Compound	Space group	Case	Method	Energy in RPBE above the mixture of its competing phases [meV per atom]
LuZrCdTl5	P4/mmm, No. 123	compare: mixture	RPBE against the same mixture relaxed again	63
IrOs2Te6	Pnma	compare: mixture	RPBE against the same mixture relaxed again	13
InAlO3	Pnma, No. 62	compare: mixture	RPBE against the same mixture relaxed again	76
Sc3SiB5	R32	compare: mixture	RPBE against the same mixture relaxed again	41
LiMg3Ti2B12	P6mm	compare: mixture	RPBE against the same mixture relaxed again	51
AlHf7N8	P3m1, No. 156	compare: mixture	RPBE against the same mixture relaxed again	100
NiPd4In5	P4/mmm	compare: mixture	RPBE against the same mixture relaxed again	32
CuZnS2	R3m	compare: mixture	RPBE against the same mixture relaxed again	43